Computed values

r2SCAN+D3(BJ)-ATM gives NaPtPO4 (I4/mcm, No. 140) a highest zone-centre vibration of the computed cell of 1076 cm⁻¹. DFT-LDA gives SnGe8Pb3 (Pmm2) a formation energy of 0.14 eV/atom. r2SCAN+SOC gives Ta2V2CN (P3m1, No. 156) a density of states within about 0.2 eV of the Fermi level of 0.423 states/eV per atom. GGA-PBEsol gives β1-Cu3Al (Fm-3m) (-1% biaxial strain in the (111) plane) (remark: without LO-TO splitting) a highest zone-center phonon of 312 cm-1. ωB97X gives B4PAs2Sb (Pmm2) (+0.5% biaxial strain in the (100) plane) a computed smallest direct gap of 5.999 eV. vdW-DF3-opt1 predicts that ZrRuAl2 (F-43m) has a formation energy of -0.51 eV/atom. HSE03 predicts that Sn5PbTe6 (P-31m, No. 162) has a density of states within about 0.4 eV of the Fermi level of 0.156 states/eV per atom, a highest zone-centre vibration of the computed cell of 130.1 cm⁻¹ and an energy of mixing from PbTe and SnTe in the P63/mmc structure of 1.676 meV/atom. r2SCAN-L gives Al4Se3S2 (C2/m, No. 12) a formation energy of -0.78 eV/atom. r²SCAN gives KLiCu2Br4 (I222, No. 23) (remark: doubtful: two programs disagree under PBEsol) a lattice constant c of 8.381 Å. HSE predicts that Cs4Ba3SrBi4 (I-42m, No. 121) has a formation energy of -0.82 eV/atom. r²SCAN predicts that palmierite-type Ba3Nb2O8 (remark: without LO-TO splitting) has a highest zone-center phonon of 856 cm-1. r²SCAN gives La2Ru2Zn (Immm, No. 71) a density of 8.472 g/cm³, a mean distance to the nearest neighbour of 2.735 Å, a lattice constant a of 4.228 Å, a lattice constant b of 5.987 Å, a lattice constant c of 8.444 Å and a mean distance from the Ru site to its 10 nearest neighbours of 2.946 Å.